First-principles data

formula, space group, system, method, result
Au6AlP3, C2, no spin, r2SCAN+rVV10, density 12.44 g cm⁻³; cohesive energy 3.86 eV/atom; N(EF) 0.284 per eV per atom
intermetallic Ca₃Ru, "R-3c, rhombohedral", -, r2SCAN, density 2.61 g cm⁻³; energy above the convex hull of competing phases 78 meV/atom; cohesive energy 3.06 eV/atom; N(EF) 0.66 per eV per atom